Computed values

DFT (r2SCAN) predicts that the (312) surface of Ca5Au2 [C2/c] has a surface energy per unit area of 0.62 J m⁻².